Simulation summary

Task: estimate the r2SCAN+U result for TaFeO4 [Pmma, #51].
Answer: maximum local magnetic moment 3.86 Bohr magnetons, magnetisation μ_0M 0.00 T and lowest energy among non-FM spin configurations, referenced to FM -145.2 meV per magnetic atom
As measured, TaFeO4 (P42/mnm) has an ordered moment of 2.96 μB (for Fe, 77 K).

Task: estimate the r2SCAN+U result for Li2HfWO6 [R3].
Answer: magnetic moment 0.00 μB per atom

Task: estimate the r2SCAN+rVV10 result for CsLu2CuTeSe3 [Cmcm].
Answer: volume per atom 27.3 A^3/atom

Task: estimate the r²SCAN result for cubic CdRbF3 [Pm-3m, #221].
Answer: formation energy from the elements -2.71 eV per atom